Simulation summary

rhombohedral perovskite BiAlO3, vanadium substitutional on Al, 12.5% V doping | N12 | net μ_spin per cell: 2 μ_B | largest single-site spin moment (m_max): 1.749 μ_B